compound; symmetry; case; functional; remark; result
tetragonal Au₃Ag₂ (110) surface; P4/m; t_film = 9.0 Å; DFT (PBEsol); -; calculated electronic band gap 0.0 eV
monoclinic Sr₂UCuAgS₅; Cm; -; optPBE-vdW; doubtful: it includes the strain energy of another functional's geometry; heat of formation -1.5 eV per atom